Simulation summary

IrRhP (Fm-3m, no. 225), disordered solid solution
functional: r²SCAN
energy of mixing: -2.9 meV atom⁻¹
interaction parameter Ω: -0.017 eV per shared site
ρ: 12.82 g cm⁻³
excess volume over the linear Vegard interpolation between end members: 0.0 %

Fe<sub>1.25</sub>V<sub>3.75</sub>SiB<sub>2</sub> (I4/mcm, no. 140), disordered solid solution
functional: r²SCAN
energy of mixing: 37.4 meV atom⁻¹
interaction parameter Ω: 0.319 eV per shared site
net spin magnetization: 0.34 μB per atom
ρ: 5.98 g cm⁻³
excess volume over the linear Vegard interpolation between end members: 0.2 %

MoS1.5Te0.5 (P63/mmc), random alloy
functional: r2SCAN+rVV10
energy of mixing: 22.5 meV atom⁻¹
interaction parameter Ω: 0.180 eV per shared site
ρ: 5.64 g cm⁻³
excess volume over the linear Vegard interpolation between end members: 3.0 %

(Y<sub>x</sub>Sc<sub>1−x</sub>)<sub>2</sub>Si<sub>2</sub>O<sub>7</sub> (x = 0.35) (C2/m, no. 12), disordered solid solution
functional: r²SCAN
remark: The cell didn't keep the structure that is given, since the atoms of one kind of site moved 0.12 Å together, so its values are those of a distorted form
energy of mixing: 5.5 meV atom⁻¹
interaction parameter Ω: 0.133 eV per shared site
ρ: 3.64 g cm⁻³
excess volume over the linear Vegard interpolation between end members: -0.4 %

Cu<sub>2</sub>CdSi<sub>0.25</sub>Ge<sub>0.75</sub>S<sub>4</sub> (Pmn2<sub>1</sub>, no. 31), disordered solid solution
functional: r²SCAN
energy of mixing: 0.6 meV atom⁻¹
interaction parameter Ω: 0.025 eV per shared site
ρ: 4.54 g cm⁻³
excess volume over the linear Vegard interpolation between end members: 0.0 %

Ru<sub>x</sub>Fe<sub>1−x</sub>Al<sub>6</sub> (x = 0.5) (Cmcm, no. 63), disordered solid solution
functional: r²SCAN
energy of mixing: 1.9 meV atom⁻¹
interaction parameter Ω: 0.054 eV per shared site
ρ: 3.78 g cm⁻³
excess volume over the linear Vegard interpolation between end members: 0.1 %

Cu₂HgSnTe₂S₂ (I4̄2m), chemically disordered alloy
functional: r2SCAN+rVV10
energy of mixing: 31.5 meV atom⁻¹
interaction parameter Ω: 0.252 eV per shared site
ρ: 6.34 g cm⁻³
excess volume over the linear Vegard interpolation between end members: -0.2 %

Cu<sub>2</sub>ZnGe<sub>0.25</sub>Sn<sub>0.75</sub>S<sub>4</sub> (I-42m, no. 121), disordered solid solution
functional: r²SCAN
energy of mixing: 2.2 meV atom⁻¹
interaction parameter Ω: 0.095 eV per shared site
ρ: 4.56 g cm⁻³
excess volume over the linear Vegard interpolation between end members: 0.0 %